MoCl in R3̄m by PBE+D3(BJ) → density 6.413 g/cm³, mean distance to the nearest neighbour 2.459 Å, lattice constant a 2.975 Å, lattice constant c 26.63 Å, mean distance from the Mo site to its 3 nearest neighbours 2.459 Å
CdZn₅O₆ in Cm by DFT-PBE → density 5.653 g/cm³, mean distance to the nearest neighbour 2.018 Å, lattice constant a 12.27 Å, lattice constant b 3.335 Å, lattice constant c 7.948 Å, β of the conventional cell 104.8 °
TaTi₂NbSi₈ in Amm2 by DFT-PBEsol → density 5.774 g/cm³, mean distance to the nearest neighbour 2.501 Å, lattice constant a 7.152 Å, lattice constant b 3.524 Å, lattice constant c 13.56 Å, mean distance from the Ta site to its 10 nearest neighbours 2.695 Å
La₂Ag₄AlGa in R3̄m by DFT (LDA) → density 8.114 g/cm³, mean distance to the nearest neighbour 2.930 Å, lattice constant a 4.891 Å, mean distance from the Al site to its 14 nearest neighbours 3.181 Å
ScGaN₂ in Imma by DFT-PBEsol → density 5.699 g/cm³, mean distance to the nearest neighbour 2.148 Å, lattice constant a 6.218 Å, lattice constant b 8.685 Å, lattice constant c 6.159 Å
PbGe₃ in P3m1 by DFT-r2SCAN → density 6.508 g/cm³, mean distance to the nearest neighbour 2.538 Å, lattice constant a 4.220 Å, lattice constant c 7.033 Å, mean distance from the Pb site to its 4 nearest neighbours 2.679 Å
W2V2Se3Te5 in P3m1, spins alternating (0001) planes by rev-vdW-DF2 → density 7.973 g/cm³, mean distance to the nearest neighbour 2.620 Å
NiIn₄AuSn₄ in C2 by DFT-PBEsol → density 8.591 g/cm³, mean distance to the nearest neighbour 2.686 Å, lattice constant a 6.352 Å, lattice constant b 11.47 Å, lattice constant c 6.315 Å, β of the conventional cell 90.10 °
TaWO₄ in Cmmm by DFT-PBEsol → density 10.45 g/cm³, mean distance to the nearest neighbour 1.992 Å, lattice constant a 7.009 Å, lattice constant b 7.054 Å, lattice constant c 2.756 Å, mean distance from the W site to its 6 nearest neighbours 2.022 Å
PbGe in I4̄m2 by DFT-PBEsol → density 9.316 g/cm³, mean distance to the nearest neighbour 2.917 Å, lattice constant a 5.616 Å, lattice constant c 3.163 Å, mean distance from the Pb site to its 6 nearest neighbours 2.999 Å
β-MgPd₃ by DFT-PBE → density 9.138 g/cm³, mean distance to the nearest neighbour 2.805 Å, lattice constant a 3.967 Å, mean distance from the Pd site to its 12 nearest neighbours 2.805 Å
NbMoN₂ in Pmma by DFT-PBE → density 8.604 g/cm³, mean distance to the nearest neighbour 2.202 Å